Simulation summary

When LaTiNO2 (space group Pmma) (at 5 GPa) is calculated with DFT (LDA), the electron effective mass is 0.46 m_e.